Crystal, Symmetry, Theory, Energy of mixing from V3Si and Cr3Si in the Pm-3n structure [meV/atom]
V3Cr3Si2, R32, SevenNet-0 (machine-learned potential), -54.61